DFT results

According to DFT (r2SCAN), Pu3MgAu4 (space group Pmmm, #47) has an average Bader volume of Pu of 21.4 Å^3, an average Bader volume of Mg of 6.2 Å^3 and an average Bader volume of Au of 26.9 Å^3.
According to r²SCAN+rVV10, FrEuZnTe3 (space group Cmcm) has an average Bader volume of Fr of 44.0 Å^3, an average Bader volume of Eu of 20.0 Å^3, an average Bader volume of Zn of 16.9 Å^3 and an average Bader volume of Te of 48.4 Å^3.
At the DFT (r2SCAN) level, Sc2PdSi (space group Amm2, #38) shows an average Bader volume of Sc of 11.5 Å^3, an average Bader volume of Pd of 26.3 Å^3 and an average Bader volume of Si of 25.1 Å^3.
According to DFT (r2SCAN), LiEu2 (space group I4/mmm, #139) has an average Bader volume of Li of 5.0 Å^3 and an average Bader volume of Eu of 48.1 Å^3.
At the r²SCAN+rVV10 level, C2H8N4O6Zn (space group P-1, #2) shows an average Bader volume of Zn of 8.9 Å^3, an average Bader volume of C of 5.8 Å^3, an average Bader volume of O of 17.6 Å^3, an average Bader volume of N of 12.4 Å^3 and an average Bader volume of H of 1.8 Å^3.
According to r²SCAN+rVV10, Ba7AsS5 (space group Cmcm, #63) has an average Bader volume of Ba of 30.1 Å^3, an average Bader volume of As of 50.1 Å^3 and an average Bader volume of S of 37.1 Å^3.
According to DFT (r2SCAN), Y3Rh3Zn (space group Cmcm, #63) has an average Bader volume of Y of 15.9 Å^3, an average Bader volume of Rh of 25.8 Å^3 and an average Bader volume of Zn of 16.7 Å^3.
At the DFT (r2SCAN) level, Sr3Zn2Ga (space group P4/mmm, #123) shows an average Bader volume of Sr of 21.7 Å^3, an average Bader volume of Zn of 36.3 Å^3 and an average Bader volume of Ga of 38.0 Å^3.
At the DFT (r2SCAN) level, Pb2Pa2O7 (space group Cmmm, #65) shows an average Bader volume of Pb of 21.7 Å^3, an average Bader volume of Pa of 15.8 Å^3 and an average Bader volume of O of 13.6 Å^3.
At the DFT (r2SCAN) level, HfNiPtZn (space group I-4m2, #119) shows an average Bader volume of Hf of 12.4 Å^3, an average Bader volume of Ni of 13.5 Å^3, an average Bader volume of Pt of 21.1 Å^3 and an average Bader volume of Zn of 12.4 Å^3.
At the DFT (r2SCAN) level, Hf2ZrIrAg2Al3 (space group Amm2, #38) shows an average Bader volume of Hf of 15.2 Å^3, an average Bader volume of Zr of 15.1 Å^3, an average Bader volume of Ir of 34.2 Å^3, an average Bader volume of Ag of 27.4 Å^3 and an average Bader volume of Al of 9.2 Å^3.
At the r²SCAN+rVV10 level, UH12C8O6 (space group P-1, #2) shows an average Bader volume of U of 14.7 Å^3, an average Bader volume of H of 6.1 Å^3, an average Bader volume of C of 7.2 Å^3 and an average Bader volume of O of 15.3 Å^3.